Computed values

## orthorhombic PdPt6Ag (space group Amm2)
r²SCAN results
interband part of Im ε(ω) at a photon energy of 0.5 eV: 148
interband part of Im ε(ω) at a photon energy of 0.75 eV: 71
interband part of Im ε(ω) at a photon energy of 1 eV: 48
interband part of Im ε(ω) at a photon energy of 1.25 eV: 32
interband part of Im ε(ω) at a photon energy of 1.5 eV: 24
interband part of Im ε(ω) at a photon energy of 2 eV: 17

## tetragonal Ca2RhAg (space group P4/mmm)
r²SCAN results
interband part of Im ε(ω) at a photon energy of 0.5 eV: 52
interband part of Im ε(ω) at a photon energy of 0.75 eV: 54
interband part of Im ε(ω) at a photon energy of 1 eV: 60
interband part of Im ε(ω) at a photon energy of 1.25 eV: 33
interband part of Im ε(ω) at a photon energy of 1.5 eV: 20
interband part of Im ε(ω) at a photon energy of 2 eV: 9.0

## TiZn (space group Pmma)
r²SCAN results
interband part of Im ε(ω) at a photon energy of 3 eV: 13
interband part of Im ε(ω) at a photon energy of 5 eV: 5.6

## cubic CrFe4Ir (space group F-43m)
r²SCAN results
interband part of Im ε(ω) at a photon energy of 0.5 eV: 31
interband part of Im ε(ω) at a photon energy of 0.75 eV: 38
interband part of Im ε(ω) at a photon energy of 1 eV: 62
interband part of Im ε(ω) at a photon energy of 1.25 eV: 48
interband part of Im ε(ω) at a photon energy of 1.5 eV: 39
interband part of Im ε(ω) at a photon energy of 2 eV: 22

## hexagonal BaPd2Cu3 (space group P6/mmm)
r²SCAN results
interband part of Im ε(ω) at a photon energy of 3 eV: 11
interband part of Im ε(ω) at a photon energy of 5 eV: 4.4

## tetragonal TaNb14Au (space group P4/mmm)
r²SCAN results
interband part of Im ε(ω) at a photon energy of 0.5 eV: 76
interband part of Im ε(ω) at a photon energy of 0.75 eV: 53
interband part of Im ε(ω) at a photon energy of 1 eV: 45
interband part of Im ε(ω) at a photon energy of 1.25 eV: 43
interband part of Im ε(ω) at a photon energy of 1.5 eV: 35
interband part of Im ε(ω) at a photon energy of 2 eV: 26

## GdMnB4 (space group Pbam)
r²SCAN results
interband part of Im ε(ω) at a photon energy of 0.5 eV: 30
interband part of Im ε(ω) at a photon energy of 0.75 eV: 24
interband part of Im ε(ω) at a photon energy of 1 eV: 22
interband part of Im ε(ω) at a photon energy of 1.25 eV: 25
interband part of Im ε(ω) at a photon energy of 1.5 eV: 20
interband part of Im ε(ω) at a photon energy of 2 eV: 16

## tetragonal VPt6Sb (space group P4/mmm)
r²SCAN results
interband part of Im ε(ω) at a photon energy of 0.5 eV: 63
interband part of Im ε(ω) at a photon energy of 0.75 eV: 46
interband part of Im ε(ω) at a photon energy of 1 eV: 37
interband part of Im ε(ω) at a photon energy of 1.25 eV: 32
interband part of Im ε(ω) at a photon energy of 1.5 eV: 30
interband part of Im ε(ω) at a photon energy of 2 eV: 34

## rhombohedral LaLuO2 (space group R-3m)
r²SCAN results
interband part of Im ε(ω) at a photon energy of 3 eV: 2.6
interband part of Im ε(ω) at a photon energy of 5 eV: 1.6

## tetragonal Pd7ZnP2Te2 (space group I4/mmm)
r²SCAN results
interband part of Im ε(ω) at a photon energy of 3 eV: 9.3
interband part of Im ε(ω) at a photon energy of 5 eV: 4.0

## orthorhombic Sr2CuN (space group Cmcm)
r²SCAN results
interband part of Im ε(ω) at a photon energy of 0.5 eV: 2.2
interband part of Im ε(ω) at a photon energy of 0.75 eV: 2.1
interband part of Im ε(ω) at a photon energy of 1 eV: 10
interband part of Im ε(ω) at a photon energy of 1.25 eV: 17
interband part of Im ε(ω) at a photon energy of 1.5 eV: 14
interband part of Im ε(ω) at a photon energy of 2 eV: 11

## BaRhPdSb2 (space group P4/nmm)
r²SCAN results
interband part of Im ε(ω) at a photon energy of 0.5 eV: 58
interband part of Im ε(ω) at a photon energy of 0.75 eV: 38
interband part of Im ε(ω) at a photon energy of 1 eV: 29
interband part of Im ε(ω) at a photon energy of 1.25 eV: 19
interband part of Im ε(ω) at a photon energy of 1.5 eV: 12
interband part of Im ε(ω) at a photon energy of 2 eV: 5.5